Calculated properties

Within r²SCAN, CaLaRhGe2 (C2/m) is found to have an unscreened Drude plasma energy of 2.37 eV, a lowest principal unscreened plasma frequency of 1.19 eV, a lowest bulk plasmon energy of 13.83 eV, a solar absorptivity of the opaque material of 50 %, a visible transmittance T_vis at a film thickness of 10 nm of 32 % and a width of the hyperbolic region of 0.00 eV.
SrIr3 (R-3m) was studied in r²SCAN, where its unscreened Drude plasma energy equals 3.05 eV, its lowest principal unscreened plasma frequency equals 2.80 eV, its lowest bulk plasmon energy equals 21.38 eV, its plasmonic figure of merit −ε′/ε″ at 633 nm equals 0.27, its solar absorptivity of the opaque material equals 35 % and its visible transmittance T_vis at a film thickness of 10 nm equals 17 %.
Ca2LaAl6 (P6/mmm) was studied in r²SCAN, where its unscreened Drude plasma energy equals 4.22 eV, its lowest principal unscreened plasma frequency equals 3.43 eV, its lowest bulk plasmon energy equals 13.20 eV, its plasmonic figure of merit −ε′/ε″ at 633 nm equals 0.07, its solar absorptivity of the opaque material equals 41 % and its visible transmittance T_vis at a film thickness of 10 nm equals 23 %.
MoRuP2 (P6_3/mmc) was studied in r²SCAN, where its unscreened Drude plasma energy equals 2.83 eV, its lowest principal unscreened plasma frequency equals 2.70 eV, its lowest bulk plasmon energy equals 22.39 eV, its solar absorptivity of the opaque material equals 47 %, its visible transmittance T_vis at a film thickness of 10 nm equals 22 % and its width of the hyperbolic region equals 0.00 eV.
Ni2AuAl2 (P4/mbm) was studied in r²SCAN, where its unscreened Drude plasma energy equals 5.16 eV, its lowest principal unscreened plasma frequency equals 4.98 eV, its lowest bulk plasmon energy equals 17.14 eV, its solar absorptivity of the opaque material equals 42 %, its visible transmittance T_vis at a film thickness of 10 nm equals 19 % and its width of the hyperbolic region equals 0.00 eV.
Within r2SCAN+rVV10, La3SnO (C2/m) is found to have an unscreened Drude plasma energy of 1.74 eV, a lowest principal unscreened plasma frequency of 1.21 eV, a lowest bulk plasmon energy of 9.03 eV, a solar absorptivity of the opaque material of 51 %, a visible transmittance T_vis at a film thickness of 10 nm of 36 % and a width of the hyperbolic region of 0.00 eV.
Pd8SnAs2 (C2/m) was studied in r²SCAN, where its unscreened Drude plasma energy equals 4.38 eV, its lowest principal unscreened plasma frequency equals 3.94 eV, its lowest bulk plasmon energy equals 16.21 eV, its plasmonic figure of merit −ε′/ε″ at 633 nm equals 0.20, its solar absorptivity of the opaque material equals 40 % and its visible transmittance T_vis at a film thickness of 10 nm equals 28 %.
Within r²SCAN, SrZrPd6 (P4/mmm) is found to have an unscreened Drude plasma energy of 3.63 eV, a lowest principal unscreened plasma frequency of 3.47 eV, a lowest bulk plasmon energy of 8.98 eV, a solar absorptivity of the opaque material of 49 %, a visible transmittance T_vis at a film thickness of 10 nm of 13 % and a width of the hyperbolic region of 0.00 eV.